{"formula": "AlH2(acac) adsorbed on Rh(111)", "case": "acac: acetylacetonate", "xc": "detailed balance with unit sticking on r²SCAN+rVV10//rev-vdW-DF2", "remark": "the same calculation in rev-vdW-DF2 missed its lab check on binding energies; some starts fell apart, so it may be short-lived; the slab's lower magnetic state isn't used", "desorption rate constant at 200 °C, log10(k/s⁻¹)": -16.7, "desorption rate constant at 300 °C, log10(k/s⁻¹)": -10.4, "desorption rate constant at 400 °C, log10(k/s⁻¹)": -6.1}
{"formula": "cyclo[CH2CH2CH2CH2CHCH] adsorbed on the mixed Ru/Si-terminated (110) surface of CsCl-type RuSi", "xc": "detailed balance with unit sticking on rev-vdW-DF2", "remark": "this method missed its lab check on binding energies", "desorption rate constant at 200 °C, log10(k/s⁻¹)": 7.9, "desorption rate constant at 300 °C, log10(k/s⁻¹)": 9.4, "desorption rate constant at 400 °C, log10(k/s⁻¹)": 10.5}
{"formula": "atomic chlorine adsorbed on CoSi(100) exposing both Co and Si atoms", "xc": "detailed balance with unit sticking on RPBE//rev-vdW-DF2", "remark": "the same calculation in rev-vdW-DF2 missed its lab check on binding energies", "desorption rate constant at 200 °C, log10(k/s⁻¹)": -17.4, "desorption rate constant at 300 °C, log10(k/s⁻¹)": -11.8, "desorption rate constant at 400 °C, log10(k/s⁻¹)": -8.0}
{"formula": "Al(N(CH3)2)2(Me-amd) adsorbed on Al/Rh-terminated RhAl(110)", "case": "Me-amd: N,N'-dimethylacetamidinate", "xc": "detailed balance with unit sticking on r²SCAN+rVV10//rev-vdW-DF2", "remark": "the same calculation in rev-vdW-DF2 missed its lab check on binding energies", "desorption rate constant at 200 °C, log10(k/s⁻¹)": -6.4, "desorption rate constant at 300 °C, log10(k/s⁻¹)": -1.3, "desorption rate constant at 400 °C, log10(k/s⁻¹)": 2.3}